DFT results

r²SCAN+D3(BJ) run on PtTe [R-3m, rhombohedral] finished: softest optical mode frequency at q = 0 (negative if unstable) = 88.25 cm-1
SevenNet-l3i5 (machine-learned potential) run on Yb2BiTe [R-3m] (remark: without LO-TO splitting) finished: highest Γ-point phonon frequency = 108 cm-1
HISS run on KClF2 [R-3m, rhombohedral] (remark: doubtful: the cell's symmetry or starting geometry may have kept it from a lower structure) finished: volume = 23.1 A^3/atom
PBEsol run on ordered Ti2As0.5Sb0.5Bi [P2/m, monoclinic] finished: density of states within about 0.2 eV of the Fermi energy = 0.668 states/eV per atom, G_VRH = 43.81 GPa, Young's modulus (Voigt–Reuss–Hill average) = 113.9 GPa, ν_H = 0.299, polycrystalline longitudinal elastic wave velocity v_l = 4.362 km/s, transverse elastic wave velocity in the polycrystal = 2.334 km/s
PBEsol run on YMn2Zn [R3m, rhombohedral] (remark: without LO-TO splitting) finished: highest Γ-point phonon frequency = 316 cm-1
PBEsol run on BaYSe2F [P4/mmm, tetragonal], -2% biaxial strain parallel to (001) finished: volume = 25.4 A^3/atom
optPBE-vdW run on Co2NiIn2 [R3m] (remark: doubtful: it relaxed to a cell whose proportions differ from the given one's by over 8%) finished: density of states within about 0.2 eV of the Fermi energy = 1.139 states/eV per atom, degree of spin polarisation around E_F = -65.56 %, largest local magnetic moment (spin contribution) = 1.522 μB
CHGNet 0.3.0 (machine-learned potential) run on ordered RbIBr0.5Cl0.5 [Cm, monoclinic], shear strain of +2.25% between the [001] and [010] directions (remark: doubtful: it relaxed to a cell whose proportions differ from the given one's by over 8%) finished: strain energy = 0.561 meV atom⁻¹, τ = 0.185 GPa
r2SCAN run on PdPt3 [I4/mmm, tetragonal], with the lattice vectors of PdCu3 finished: calculated electronic band gap = 0.00 eV
EAM (force field) run on TaPt2Ni [I-4m2, tetragonal] finished: G_VRH = 44.43 GPa, Young's modulus (Voigt–Reuss–Hill average) = 125.1 GPa, elastic constant C11 = 236.7 GPa, elastic constant C12 = 220.5 GPa, elastic constant C13 = 214.4 GPa, elastic constant C33 = 274.4 GPa
PET-OMat-S+D3(BJ) (machine-learned potential) run on MgTiRhIn [F-43m, cubic] finished: bulk modulus B_0 = 130 GPa
r2SCAN run on Mg4GeSe5 [I4/m, tetragonal], +1.5% biaxial strain parallel to (001) finished: lattice constant a = 8.853 angstrom, unit-cell parameter c = 5.469 angstrom, density = 4.375 g/cm3, mean nearest-neighbour distance = 2.735 angstrom, minimum first-shell distance around Se = 2.735 angstrom, maximum first-shell bond length around selenium = 2.845 angstrom
r2SCAN run on ordered Cs0.5Rb1.5NiO2 [Amm2, orthorhombic] finished: volume = 23.6 A^3/atom
PET-OMat-S (machine-learned potential) run on YNi4In [F-43m] finished: softest optical mode frequency at q = 0 (negative if unstable) = 118.3 cm-1
OFR2 run on MgZrRu4 [F-43m, cubic], +3% biaxial strain parallel to (001) finished: density of states within about 0.2 eV of the Fermi energy = 1.102 states/eV per atom, strain energy = 11.93 meV atom⁻¹, mean biaxial stress (tension positive) = 4.424 GPa
r2SCAN run on SrInGaSnO6 [R3, rhombohedral] (remark: without LO-TO splitting) finished: highest Γ-point phonon frequency = 666 cm-1
PBEsol run on GaPSSe3 [P1, triclinic], +1.5% biaxial (001) strain at constant perpendicular cell length finished: static relative permittivity = 10.3
PET-OMat-S (machine-learned potential) run on ordered AlAs0.4P0.6 [R3m, rhombohedral] (remark: without LO-TO splitting) finished: highest Γ-point phonon frequency = 449 cm-1
r2SCAN run on ordered Mg0.5Cd0.5S0.5Se0.5 [P3m1, trigonal], at 4 GPa (remark: without LO-TO splitting) finished: highest Γ-point phonon frequency = 351 cm-1
r2SCAN run on NbP [Cmcm, orthorhombic] finished: density = 6.658 g/cm3, mean nearest-neighbour distance = 2.515 angstrom, lattice constant a = 3.202 angstrom, unit cell dimension b = 8.918 angstrom, unit-cell parameter c = 4.328 angstrom, average P-site bond length (2 nearest neighbors) = 2.515 angstrom; vs experiment: NbP (tetragonal, I41md): density = 6.54 g/cm³ (theoretical density)
r2SCAN run on PNO [P32, trigonal] finished: total-energy difference E − E_I212121 = 25.45 meV atom⁻¹
WC run on In4Al2PAs5 [P3m1, trigonal] finished: reciprocal of the direction-averaged inverse hole effective mass = 0.086 m_e
r2SCAN run on MgSnO3 [P21/m], -2.4% uniaxial strain along [010] finished: calculated electronic band gap = 3.17 eV; vs experiment: MgSnO3 (phase not stated): optical gap = 3.38 eV (film, direct allowed, spray-deposited from 1:1 Mg:Sn solution, annealed at 500 C, Tauc plot)
AK13 run on CaS2 [I4/mcm, tetragonal] finished: reciprocal of the direction-averaged inverse hole effective mass = 0.571 m_e